First-principles data

[HSE06] Mo-Ir-Pt compound Mo4IrPt3 (Amm2): electronic DOS in a window of about ±0.2 eV centered on the Fermi energy = 0.419 states/eV per atom
[vdW-DF-cx] PtCoO2 (R-3m), +2.4% biaxial strain in the (0001) plane, other dimensions held (remark: doubtful: the average over energy may be far from the value at the Fermi level itself, and can even change the other way): electronic DOS in a window of about ±0.2 eV centered on the Fermi energy = 0.201 states/eV per atom